First-principles data

DFT-HSE06 run on MnFeB2 (Amm2), (010) surface, 7.2 Å film (remark: doubtful: it includes the strain energy of another functional's geometry) finished: surface energy per unit area = 3.0 J m⁻²